Calculated properties

* Na3OPS3 (Cmc2_1): DFT-HSE06 calculated minimum vertical gap between the valence and conduction bands 4.08 eV, calculated band-gap energy (incl. SOC) 4.08 eV
* Cs2Li2CeO4 (cesium lithium cerium oxide) (C2/m): DFT-HSE06 calculated minimum vertical gap between the valence and conduction bands 4.14 eV, calculated band-gap energy (incl. SOC) 4.03 eV